First-principles data

- Sc<sub>2</sub>YP<sub>3</sub> (P4/mmm): GGA-PBEsol (remark: doubtful: it includes the strain energy of another functional's geometry) ΔE<sub>f</sub> -1.6 eV atom⁻¹
- B1 silicon carbide: r²SCAN ΔE<sub>f</sub> 0.5 eV atom⁻¹; vs observed: SiC (phase not stated): formation enthalpy -15 kcal/mol (298 K)
- WSnO4 (Pnna): GGA-PBEsol ΔE<sub>f</sub> -2.0 eV atom⁻¹; vs observed: WSnO4 (phase not stated): formation enthalpy -1163 kJ/mol (298 K)
- SnCSi6 (R3m): PET-MAD-S 1.6 (machine-learned potential) ΔE<sub>f</sub> 0.3 eV atom⁻¹
- WZrTe<sub>8</sub> (P422): PET-OMat-S (machine-learned potential) ΔE<sub>f</sub> -0.3 eV atom⁻¹
- InB<sub>2</sub>N<sub>2</sub>As (Cm): GGA-PBEsol ΔE<sub>f</sub> -0.1 eV atom⁻¹
- Sn2S3Se (P3m1): MACE-MPA-0+D3(BJ) (machine-learned potential) ΔE<sub>f</sub> -0.5 eV atom⁻¹
- TiGeC2 (P3m1): GGA-PBEsol ΔE<sub>f</sub> 0.2 eV atom⁻¹
- HfWN2 (Imm2): GGA-PBEsol (remark: doubtful: it includes the strain energy of another functional's geometry) ΔE<sub>f</sub> -1.0 eV atom⁻¹
- NiPb<sub>2</sub>Se<sub>2</sub>Te (P3m1): vdW-DF-cx ΔE<sub>f</sub> -0.2 eV atom⁻¹
- SnBiPd<sub>2</sub> (P-6m2): PET-OMAD-S (machine-learned potential) ΔE<sub>f</sub> -0.4 eV atom⁻¹
- Ag<sub>3</sub>FBr<sub>2</sub> (P-3m1): RPBE ΔE<sub>f</sub> -0.6 eV atom⁻¹
- beta-PdBi: GGA-PBEsol ΔE<sub>f</sub> -0.3 eV atom⁻¹
- Al<sub>3</sub>P<sub>2</sub>As (P3m1): DFT-LDA ΔE<sub>f</sub> -0.6 eV atom⁻¹
- TiZrN<sub>2</sub> (P4/mmm): r²SCAN (remark: doubtful: it includes the strain energy of another functional's geometry) ΔE<sub>f</sub> -1.9 eV atom⁻¹
- NiMo<sub>4</sub>Hf<sub>6</sub>Er<sub>3</sub> (P6<sub>3</sub>/mmc): GGA-PBE ΔE<sub>f</sub> -0.1 eV atom⁻¹